Calculations on the N interstitial in alpha-quartz SiO$_2$ in No. 154 (charge 0, spin 1/2, about C1 symmetry, nucleus: Si with 3 O at 1.60 Å and 1 N at 1.74 Å, 2.56 Å from the atom with the most spin) with DFT-HSE06 (remark: the isotropic part lacks core polarization) yield a Si-29 contact hyperfine constant of 20.8 MHz and a ²⁹Si dipolar hyperfine coupling T (A∥ = a$_{iso}$ + 2T) of 0.75 MHz.

With r2SCAN+rVV10, we obtain for the reaction O-H* + Hf(MeCp)2Me2 → O-Hf(MeCp)2Me* + CH4 (Hf(MeCp)2Me2 = dimethylbis(methylcyclopentadienyl)hafnium) at a full inhibitor layer of butanethiol (bound by BuSH + OH* → C4H9S* + H2O; 3.3 per nm²), less one molecule per cell, on amorphous HfO2 with 6.7 OH per nm² (1.19 nm² cell) (remark: one patch of a glass that a learned potential made) a Bader charge of the reacting O atom at the transition state of -1.31 e, a Bader charge of the reacting H atom at the transition state of 0.51 e, a Bader charge of the reacting Hf atom at the transition state of 2.22 e and a Bader charge of the reacting C atom at the transition state of -0.45 e.

With ωB97M-V//ωB97X-D3(BJ), we obtain for the gas-phase dissociative ionization e⁻ + ReO2Cl2 → ReOCl2⁺ + O + 2 e⁻ (remark: not checked against measurements; a ground state's spin is unsure) a 0 K thermochemical limit for the reaction of 14.61 eV.

Calculations on an O atom (bonded to 1 In, 2 Ga and 1 Zn at 1.83 to 2.15 Å) in glassy InGaZnO$_4$ (defect-free, quenched sample 2) with HSE06 on r2SCAN geometries (remark: such values missed their lab check; a learned potential made the glass) yield a C_Q (e²qQ/h) of ¹⁷O of -2.85 MHz.

Calculations on the reaction EtOH → OEt* + H* (by O-H scission; EtOH = ethanol) on clean TiSi$_2$(001) with the C54 structure (1.57 nm² cell) with optB88-vdW//r2SCAN+rVV10 (remark: r2SCAN+rVV10 missed its lab check on barriers; the slab has a lower form) yield an activation barrier from the adsorbed state of 0.50 eV and a TS energy relative to separated reactants of -0.70 eV.

Calculations on intact adsorbed OH on O(2×1)/Mo(110) with threefold-hollow adsorption at θ_O = 0.5 (coverage 0.89 per nm²) with r2SCAN on r2SCAN+rVV10 geometries yield a work function of the adsorbate-covered surface of 4.80 eV.

Calculations on Cu/Ru(0001) (single Cu adatom, 0.25 ML S) with RPBE (remark: not checked against measurements; the added element's arrangement is assumed) yield a lowest-barrier direction's hop activation energy of 0.252 eV.

With r2SCAN+rVV10//rev-vdW-DF2, we obtain for the reaction Rh(acac)* + H* → Rh* + Hacac* on Rh(211) (Hacac: acetylacetone (enol), acac: acetylacetonate) (remark: this method puts whole depositions too far uphill; the slab's lower magnetic state isn't used) a reaction energy with each species adsorbed separately of 0.37 eV.

With LAK on r2SCAN geometries, we obtain for F-43m SiGe containing 7.3×10²⁰ cm⁻³ of B_Si defects (3.12% of Si sites) (ordered alloy, periodic array of neutral dopants, at the undoped r2SCAN lattice, no spin-orbit coupling) (remark: the same calculation in HSE06 missed its lab check) a plasma effective mass of holes (undoped host, rigid bands, same carrier density) of 0.334 m₀ and an unscreened plasma energy of the undoped host in the rigid-band approximation at the same hole concentration of 1.74 eV.

Calculations on substitutional Rh on the C site in 3C-SiC (charge +1) with DFT-PBEsol (remark: from a small supercell, whose images affect the defect strongly) yield a Rh–Si interatomic distance (4 closest Si neighbours) of 2.18 Å and a k$_{stretch}$(Rh–Si) for the 4 nearest Si atoms of 16.7 eV/Å².

Calculations on an In atom (neighbours O at 2.13, 2.14, 2.16, 2.20, 2.31 and 2.43 Å; nearest metal Zn at 3.11 Å; 4.53 Å from the defect) at an O vacancy (charge +1; the missing O was bonded to 3 In and 1 Zn; nearest metals In at 2.1 Å, In at 2.5 Å, Zn at 2.6 Å, In at 2.9 Å and Zn at 3.4 Å) in non-crystalline In-Zn oxide of metal composition In:Zn = 1:1 with HSE06 on r2SCAN geometries (remark: not checked against measurements; a learned potential made the glass; it may ionize in a larger cell; this method's Ga and In couplings were 30 to 70% too small in two measured radicals; the isotropic part lacks core polarization; this form is never the stable one in HSE06) yield an isotropic hyperfine interaction with the indium-115 nucleus of 102 MHz, a principal ¹¹⁵In hyperfine coupling constant of least magnitude of 99.0 MHz, an intermediate-magnitude principal value of the ¹¹⁵In hyperfine tensor of 100 MHz and a ¹¹⁵In HFCC (largest-magnitude principal component) of 108 MHz.

With LAK with a full core hole on r2SCAN geometries, we obtain for an O atom (neighbours Zn at 1.94 Å (which has 5 O), Zn at 1.99 Å (4 O), Zn at 2.00 Å (4 O), Zn at 2.01 Å (4 O)) in amorphous In-Zn oxide (In:Zn = 1:3) (defect-free, quenched sample 3, 1 eV broadening, energy scale calibrated to ZnO's measured peak) (remark: not checked against measurements; a learned potential made the glass) a peak absorption cross section at the oxygen K edge (1st peak out of 3) of 1.18 Mb, an O K-edge XANES peak height (absolute cross section, 2nd of 3 peaks) of 1.15 Mb and a maximum cross-section of the 3rd of 3 peaks in the O K-edge absorption spectrum of 0.42 Mb.

With r2SCAN+rVV10, we obtain for adsorption system of TiCl$_4$ on hydroxylated TiO$_2$(001) (anatase), 4.7 terminal OH nm^-2 (coverage 0.78 per nm², intact) (remark: the real surface's reconstruction is left out; a bond of the surface opens) a shortest bond from adsorbate Cl to surface Ti of 2.56 Å, a shortest bond from adsorbate Ti to surface O of 1.75 Å, a shortest hydrogen bond donated by surface O-H groups, H···Cl distance of 2.51 Å and a largest change in Ti-Cl bond length on adsorption of 0.203 Å.

With DFT-r2SCAN, we obtain for substitutional Fe on the Al site in TiAl$_3$ in No. 139 (the lowest of the inequivalent sites, rich limits set by the pure elements or spontaneous vacancies, ignoring other compounds) (remark: not checked against measurements) a dissolution energy of Fe from bulk Fe (Ti-rich) of 0.50 eV and a dissolution energy of Fe from bulk Fe (Al-rich) of 1.08 eV.

Calculations on an additional Mo atom in organosilicate glass (SiCOH) with a 25% fraction of CH$_2$ bridging groups (charge +2, Fermi level at mid-gap, mean over cells' lowest sites) with PBEsol on r2SCAN geometries (remark: not checked against measurements; the glass is a bond-switching model) yield a solution energy with respect to elemental bulk Mo of 7.12 eV and a solution energy relative to a free molybdenum atom of 0.01 eV.

Calculations on substitutional C on the O site in monoclinic ZrO$_2$ (charge +1, spin 1/2, on the O site with 3 Zr at a mean 2.09 Å, about C1 symmetry, nucleus: O with 3 Zr at 2.05 to 2.13 Å, 2.72 Å from the atom with the most spin) with DFT-HSE06 (remark: this charge is never the stable one) yield a ¹⁷O principal hyperfine coupling constant (smallest in magnitude) of -6.35 MHz, a ¹⁷O principal hyperfine coupling constant (middle by magnitude) of -6.49 MHz, a largest-magnitude principal value of the ¹⁷O hyperfine tensor of -25.5 MHz and a core contribution to the ¹⁷O Fermi contact term of 5.10 MHz.

With DFT-r2SCAN, we obtain for an O atom (bonded to 2 In and 1 Ga; 3.65 Å from the defect) at an O vacancy (charge +2; the missing O was bonded to 1 In and 2 Ga; nearest metals Ga at 2.3 Å, Ga at 2.4 Å, In at 2.4 Å, Ga at 3.1 Å and Ga at 3.1 Å) in non-crystalline In-Ga oxide of metal composition In:Ga = 2:1 (remark: such values missed their lab check; a learned potential made the glass; the structure isn't a minimum in HSE06; includes a lasting rearrangement of the glass; the sign means little, as η is near 1) a C_Q (e²qQ/h) of ¹⁷O of -4.90 MHz and a quadrupolar asymmetry of 1.

With DFT-HSE06, we obtain for CaCuIn$_2$ in No. 63 (r2SCAN structure, axes a < c < b) an a-axis ρ₀λ figure of merit in the constant-mean-free-path approximation of 16.2 ×10⁻¹⁶ Ω m², a (ρ₀λ)_b, constant mean free path of 20.6 ×10⁻¹⁶ Ω m², a product of bulk resistivity and electron mean free path for current along c, with constant mean free path of 23.4 ×10⁻¹⁶ Ω m² and a ρλ product (constant mean free path, from the direction-averaged conductivity) of 19.6 ×10⁻¹⁶ Ω m².

Calculations on an In atom (neighbours O at 2.12, 2.12, 2.18, 2.19 and 2.23 Å; nearest metal Ga at 3.30 Å; 5.07 Å from the defect) at an O vacancy (charge +1; the missing O was bonded to 4 In; nearest metals In at 2.0 Å, In at 2.2 Å, In at 2.3 Å, In at 3.0 Å and Ga at 3.2 Å) in non-crystalline In-Ga oxide of metal composition In:Ga = 3:1 with HSE06 on r2SCAN geometries (remark: a learned potential made the glass; it may ionize in a larger cell; this form is never the stable one in HSE06) yield a s contribution to the local spin moment in the PAW sphere of 0.005 electrons, a p-orbital spin population in the atom's PAW sphere of 0.000 electrons and an atomic d spin population ρ$_d$ within the PAW radius of 0.000 electrons.

With r2SCAN+rVV10//rev-vdW-DF2, we obtain for the elementary step SiBrCl* → SiBr* + Cl* on the Si-terminated (210) surface of HfSi (cell with b < c < a) (remark: not checked against measurements) a reaction energy with each species adsorbed separately of -0.29 eV.

With transition-state theory with Eckart tunneling on PW6B95-D3(BJ)//ωB97X-D3(BJ), we obtain for the gas-phase abstraction Ru(CH2CHCHCH2)(PhEt) + CH3 → Ru(cyclo[C(CH2CH2)CHCHCHCHCH])(CH2CHCHCH2) + CH4 (PhEt: ethylbenzene) (remark: not checked against measurements) a log₁₀ of the rate coefficient in cm³ molecule⁻¹ s⁻¹ at 100 °C in the high-pressure limit of -19.1, a log₁₀ of the rate coefficient in cm³ molecule⁻¹ s⁻¹ at 200 °C in the high-pressure limit of -18.2, a log₁₀ of the rate coefficient in cm³ molecule⁻¹ s⁻¹ at 300 °C in the high-pressure limit of -17.4 and a log₁₀ of the rate coefficient in cm³ molecule⁻¹ s⁻¹ at 400 °C in the high-pressure limit of -16.8.

Calculations on the proton dissociation step [Ni(NH$_3$)(H$_2$O)$_5$]^2+ <=> [Ni(NH$_3$)(OH)(H$_2$O)$_4$]^+ + H^+ in water with PBE0-D3(BJ)/SMD//B3LYP-D4 with no outer waters and a literature proton hydration energy (remark: the same calculation in ωB97M-V/SMD missed its lab check; the method's mean absolute error on like measurements is 4.1 log units) yield an acid dissociation exponent at 25 °C of 13.5.

With HSE06-D3(BJ)//r2SCAN+rVV10, we obtain for the reaction O-H* + BCl3 → O-BCl2* + HCl (first ligand exchange) on OH/H-terminated Si(100)-(2×1) (one of each per dimer, all OH on the same side of the dimer row) (1.18 nm² cell) (remark: its k-points omit Γ, so the gap may be too wide) an energy of the slab's lowest unoccupied state relative to the vacuum level after reaction and removal of any gas-phase product of -3.58 eV.

Calculations on Si adatom on free-standing monolayer 2H-MoSe$_2$ with rev-vdW-DF2 (remark: such values missed their lab check) yield a (2+/+) CTL above the VBM of 0.03 eV, a (2+/+) CTL below the CBM of 1.46 eV and a (+2/+1) charge transition level relative to the vacuum level of -5.50 eV.

Calculations on the appearance of Cl⁺ from gaseous MoF$_2$Cl$_3$ under electron impact (co-products: MoF$_2$Cl$_2$ + 2 e⁻) with PBE0-D3(BJ)//ωB97X-D3(BJ) (remark: not checked against measurements) yield a 0 K thermochemical limit for the reaction of 15.27 eV.

Calculations on an oxygen divacancy in sinoite (Si$_2$N$_2$O) (charge -1, spin 1/2, about Cs symmetry, nucleus: Si with 1 O at 1.64 Å and 3 N at 1.72 to 1.74 Å, 3.07 Å from the atom with the most spin, mean of 2 alike) with PBEsol on HSE06 geometries (remark: the isotropic part lacks core polarization) yield a Si-29 contact hyperfine constant of -18.7 MHz and a ²⁹Si dipolar hyperfine coupling T (A∥ = a$_{iso}$ + 2T) of -0.67 MHz.

Calculations on the O interstitial in GaN (net spin 1 μB at charge -1 and 0 μB at charge -2, in a metastable form at charge -1) with DFT-r2SCAN (remark: one charge is never the lowest (negative U); such values missed their lab check) yield a reorganization energy in charge state -1, from the optimized geometry of charge state -2 of 0.61 eV, an electron–phonon coupling strength (Huang–Rhys factor) in charge state -1, from the geometry of charge state -2 of 18, an effective harmonic phonon energy of the q = -1 potential energy curve in the -1/-2 configuration coordinate diagram of 29 meV, a reorganization energy in charge state -2, from the optimized geometry of charge state -1 of 0.85 eV, an electron–phonon coupling strength (Huang–Rhys factor) in charge state -2, from the geometry of charge state -1 of 23 and an effective harmonic phonon energy of the q = -2 potential energy curve in the -1/-2 configuration coordinate diagram of 32 meV.

With ωB97M-V//ωB97X-D3(BJ), we obtain for dissociative electron ionisation of an isolated AlF$_2$Br molecule into AlFBr⁺, atomic fluorine and 2 outgoing electrons (remark: not checked against measurements) a 0 K thermochemical limit for the reaction of 14.54 eV.

With HSE06 (relaxed in HSE06), we obtain for a doubly H-occupied O vacancy in amorphous indium gallium zinc oxide (In:Ga:Zn = 4:2:3) (mean over sites) (remark: a learned potential made the glass; not checked against measurements) an insertion energy per H into the vacancy from H$_2$ gas, empty charge state 0, filled charge state 0, E$_F$ = CBM (negative means favourable) of 0.25 eV and an insertion energy per H into the vacancy from H$_2$ gas, empty charge state +2, filled charge state 0, E$_F$ = CBM (negative means favourable) of 0.33 eV.

Calculations on a two-atom system of uncharged S and K in free space (lowest electronic state found, spin-unrestricted) with scalar-relativistic r2SCAN yield a spin-squared expectation value ⟨S²⟩ at 0.45 Å of 0.75, a spin-squared expectation value ⟨S²⟩ at 0.5 Å of 0.75, a spin-squared expectation value ⟨S²⟩ at 0.6 Å of 0.75, a spin-squared expectation value ⟨S²⟩ at 0.7 Å of 3.76, a spin-squared expectation value ⟨S²⟩ at 0.8 Å of 3.87 and a spin-squared expectation value ⟨S²⟩ at 0.9 Å of 0.75.

Calculations on substitutional Ti on the B site in cubic BAs in No. 216 (neutral, 1 unpaired electron, Ti relaxed off the site, like an interstitial beside a vacancy) with r2SCAN + T-matrix and Boltzmann transport (remark: this method missed its lab check; leaves out scattering by the defect's spin or reorientation; rough, as its electronic state depends on the k-points) yield a phonon thermal conductivity at 300 K and a defect density of 1 × 10¹⁷ cm⁻³ of 1380 W/(m·K), a κ$_L$ at 300 K with 1 × 10¹⁸ defects/cm³ of 947 W/(m·K), a k$_L$ (300 K, defect conc. 1e19 cm⁻³) of 290 W/(m·K) and a k$_{ph}$ (300 K, defect conc. 1e20 cm⁻³) of 81.2 W/(m·K).

Calculations on lone gold adatom on suspended monolayer 1H-WS$_2$ with one oxygen dopant replacing an S atom of the upper face with HSE06+rVV10 on r2SCAN+rVV10 geometries (remark: not checked against measurements; a trap on the path costs more to leave) yield an E$_b$(top→bottom) through the sheet, referenced to the landing site of 6.30 eV and a bottom-to-top penetration barrier (E$_b$) from the as-landed adsorbed state of 6.51 eV.